- GaCuSe2 in Pmn21: LDA d_max from Ga to its first coordination shell 2.488 Å
- GaInPAs in I212121, uniaxially strained by -0.5% along [010]: PBEsol d_max from Ga to its first coordination shell 2.473 Å, average Poisson strain 0.169 %
- In2AlGaN4 in Cm, -1% biaxial strain in the (100) plane: PBEsol d_max from Ga to its first coordination shell 2.010 Å, strain component in the direction normal to (100) 0.665 %
- AlGa2In3P6 in Cm, uniaxially strained by +2% along [100]: r2SCAN d_max from Ga to its first coordination shell 2.438 Å, average Poisson strain -0.431 %
- GaFe2N in P21, +3% (010) biaxial strain: PBEsol d_max from Ga to its first coordination shell 2.183 Å, strain component in the direction normal to (010) -2.986 %
- Ga2NAs in Cm, -1% (001) biaxial strain: r2SCAN d_max from Ga to its first coordination shell 2.382 Å, strain component in the direction normal to (001) 0.816 %
- ScGaInAlO6 in Cm, +1.6% uniaxial strain along [010]: PBEsol d_max from Ga to its first coordination shell 1.860 Å, average Poisson strain -0.493 %
- AlGa2N3 in Cm, uniaxially strained by +1.5% along [100]: PBEsol d_max from Ga to its first coordination shell 1.976 Å, average Poisson strain -0.373 %
- GaAlSc2Mg2O8 in Pm, uniaxially strained by +1.6% along [100]: LDA d_max from Ga to its first coordination shell 1.936 Å, average Poisson strain -0.533 %
- Ga in Cmce, -3% biaxial strain in the (001) plane: PBEsol d_max from Ga to its first coordination shell 2.703 Å, strain component in the direction normal to (001) 2.511 %
- Ga5AlN4P2 in Cm, +1% biaxial strain in the (001) plane: PBE d_max from Ga to its first coordination shell 2.323 Å, strain component in the direction normal to (001) -0.712 %
- Al2Ga2P3As in Pm, -1.6% uniaxial strain along [100]: PBEsol d_max from Ga to its first coordination shell 2.426 Å, average Poisson strain 0.320 %
- Ga4Na9 in Cmcm, +1% (001) biaxial strain: r2SCAN d_max from Ga to its first coordination shell 2.469 Å, strain component in the direction normal to (001) -0.151 %
- In2Ga2SbBi3 in Pm, -3.6% biaxial strain in the (001) plane: PBEsol d_max from Ga to its first coordination shell 2.983 Å, strain component in the direction normal to (001) 5.001 %
- Ga2YKSb2 in Pmm2, 4.5 GPa: PBE d_max from Ga to its first coordination shell 2.714 Å, relative volume change -12.82 %
- Ga7AlAs8 in Cm, +2% biaxial strain in the (100) plane: PBE d_max from Ga to its first coordination shell 2.533 Å, strain component in the direction normal to (100) -0.886 %
- AlGaAs2 in Cm, uniaxially strained by +1.5% along [100]: PBEsol d_max from Ga to its first coordination shell 2.487 Å, average Poisson strain -0.306 %
- GaScO3 in C2/m, +2.4% (010) biaxial strain: PBE d_max from Ga to its first coordination shell 1.914 Å, strain component in the direction normal to (010) -1.281 %
- GaAlO3 in Cm, -1.5% biaxial strain in the (001) plane: PBEsol d_max from Ga to its first coordination shell 2.058 Å, strain component in the direction normal to (001) 0.967 %
- GaIn3As4 in Pmm2, +2% (001) biaxial strain: PBEsol d_max from Ga to its first coordination shell 2.529 Å, strain component in the direction normal to (001) -2.304 %
- GaAl2As3 in Imm2: PBEsol d_max from Ga to its first coordination shell 2.467 Å
- In2GaP3 in Imm2: r2SCAN d_max from Ga to its first coordination shell 2.410 Å
- Ga5P2As3 in Imm2: PBEsol d_max from Ga to its first coordination shell 2.449 Å
- Ga3InO6 in Cm, 4.5 GPa: PBEsol d_max from Ga to its first coordination shell 2.075 Å, relative volume change -8.539 %
- GaCsTe2 in C2/c, -2% (010) biaxial strain: PBEsol d_max from Ga to its first coordination shell 2.645 Å, strain component in the direction normal to (010) 2.024 %
- Ga2SbAs in Pmm2, -1% (001) biaxial strain: PBE d_max from Ga to its first coordination shell 2.678 Å, strain component in the direction normal to (001) 0.849 %
- Ga5AlP6 in Cm, +3% biaxial strain in the (001) plane: PBEsol d_max from Ga to its first coordination shell 2.401 Å, strain component in the direction normal to (001) -2.211 %
- Ga4SbP3As2 in Cm, -2% biaxial strain in the (001) plane: PBEsol d_max from Ga to its first coordination shell 2.484 Å, strain component in the direction normal to (001) 1.708 %
- GaAlB2N4 in Cm, -1% biaxial strain in the (100) plane: r2SCAN d_max from Ga to its first coordination shell 1.920 Å, strain component in the direction normal to (100) 0.490 %
- Hf2GaAl in Cmmm, -1% biaxial strain in the (010) plane: PBE d_max from Ga to its first coordination shell 2.983 Å, strain component in the direction normal to (010) 1.000 %
- GaIn3Cu4O8 in P2/m, 6 GPa: PBEsol d_max from Ga to its first coordination shell 2.038 Å, relative volume change -4.101 %
- Ga2In2SeTe3 in Fmm2: PBE d_max from Ga to its first coordination shell 2.687 Å